Simulation summary

With r2SCAN+rVV10 on rev-vdW-DF2 geometries, we obtain for an ordered monolayer of the carboxylic acid C7H6O2 (R-COOH → RCOO* + ½ H2, R = phenyl) on unmodified RuAl (110) surface (remark: this kind of calculation missed its lab check; r2SCAN+rVV10's magnetism here may be an artefact; at one density or more, a carboxylate has bent over, and binds through its carbon too; at one density or more, a ring has leant over, and binds through its carbons) a packing density with the lowest energy per molecule (out of 3.19 and 3.99) of 3.19 molecules/nm².